First-principles data

compound  symmetry  system  theory  conduction band minimum below the vacuum level [eV]
(0 0 1)-oriented Bi4CoAl7O18 surface  P2  terminated by Bi (out of BiAl) over 2 O, Al (out of BiAl), O, O and CoAlO, from the bulk band edges  r2SCAN+U  2.70
(1 0 1)-oriented C8HN4O2Rb surface  P21/c  terminated by OH (out of C3OH) over CN (out of CN2), a half-occupied layer of Rb2C8O2N2, N (out of CN2), 3 C (out of C3OH) and N, from the bulk band edges  HSE06  3.76
(1 0 1)-oriented KNaEuNbO5 surface  P4/nmm  terminated by a half-occupied layer of Na over 2 O, from the bulk band edges  r2SCAN  3.43
(1 0 0)-oriented BaP4Te2 surface  Pnma  terminated by Te over Ba, from the bulk band edges  HSE06  3.32
Cu2CdSnSeS3  Cm  (010) surface, ending in CdSnSeS over CuS, from the bulk band edges  HSE06  4.62
(1 0 0)-oriented columbite NiNb2O6 surface  -  terminated by a half-occupied layer of Ni over O, from the bulk band edges  HSE06  2.42
(10-14)-oriented TlSbTe2 surface  R-3m  terminated by Te over TlSb, from the bulk band edges  r2SCAN+rVV10  4.18
(1 1 0)-oriented tetragonal perovskite SrHfO3 surface  -  terminated by Sr2O2 over O, from the bulk band edges  r2SCAN  -0.10
(10-14)-oriented Sr2NBr surface  R-3m  terminated by Sr over NBr, from the bulk band edges  r2SCAN  0.96
(11-20)-oriented CaY2ZrO6 surface  R3  terminated by O over 2 O, from the bulk band edges  r2SCAN  1.30
Cu2SiSe2S  Cmc21  (110) surface, ending in SiSeS over Cu, from the bulk band edges  r2SCAN  4.07
(10-11)-oriented Sr3GaN3 surface  P63/m  terminated by Sr over N, from the bulk band edges  r2SCAN  1.49
(0 1 0)-oriented AgGaTeS surface  Cc  terminated by Ag over Te, from the bulk band edges  HSE06  4.11
(1 0 1)-oriented Cu2ScO4 surface  I41/a  terminated by O over O and 3 Cu, from the bulk band edges  HSE06  6.40
(01-12)-oriented ScAl(BO3)2 surface  R-3  terminated by BO over 2 O, from the bulk band edges  HSE06  2.83
(1 1 -1)-oriented β-K2AgF4 surface  -  terminated by KF over F, F, KF and 2 Ag, from the bulk band edges  r2SCAN  4.41
(01-12)-oriented Sr9Sn3O2 surface  P-3m1  terminated by a half-occupied layer of Sr over Sr3Sn3O2, from the bulk band edges  r2SCAN  1.80
(1 1 0)-oriented beta-ZrMo2O8 surface  -  terminated by O over a half-occupied layer of Mo, O, O, 2 O and MoO, from the bulk band edges  HSE06  6.30
Cs2SnI6  Fm-3m  (111) surface, ending in CsI3 over Sn, from the bulk band edges  r2SCAN+rVV10  5.55
(1 0 -1)-oriented ordered Ga0.75Al0.25N surface  Cm  terminated by Ga2N2 over GaAlN2, from the bulk band edges  r2SCAN  3.12
(0 0 1)-oriented CaNb2O6 surface  C2/m  terminated by O over Nb, O and O, from the bulk band edges  HSE06  2.25
(0 1 0)-oriented Mn3SiO4F2 surface  Pnma  terminated by Mn over F, from the bulk band edges  HSE06  1.75
(0 1 -4)-oriented NbSbF10 surface  P-1  terminated by 4 F (out of 7 F) over 3 F (out of 7 F) and Nb2Sb2F6, from the bulk band edges  r2SCAN+rVV10  5.48
(0 0 1)-oriented stannite Cu2CdSiTe4 surface  I-42m  terminated by a half-occupied layer of Cu over 2 Te, from the bulk band edges  HSE06  3.64